Calculated properties

According to r²SCAN+rVV10, Y<sub>3</sub>BBi [Pm-3m, No. 221] has a ħω_p of 3.44 eV, a root-mean-square Fermi velocity of 4.64 ×10⁵ m/s and a resistivity–mean free path product (ρλ) of 20.1 ×10⁻¹⁶ Ω m².